{"formula": "tetragonal TlInSe₂", "xc": "r2SCAN+rVV10", "maximum directional lattice thermal conductivity at room temperature from the Boltzmann transport equation with r2SCAN [W/(m·K)]": 1.49}